Crystal & System & Method & Remark & Result \\
\hline
GaN (wurtzite), Ca content 8.33% and Hf content 8.33% of cation sites & σ = 0, single SQS configuration, Ga40Ca4Hf4N48 & GGA-PBEsol & the same calculation in r2SCAN+rVV10 missed its lab check & high-frequency dielectric constant perpendicular to the c axis 6.15; high-frequency dielectric constant parallel to the c axis 6.37 \\
the gas-phase dissociative ionization e⁻ + CF3C≡CF → C3F3 + F⁺ + 2 e⁻ & parent molecule: tetrafluoropropyne & ωB97M-V//ωB97X-D3(BJ) & - & thermochemical onset at 0 K 22.41 eV \\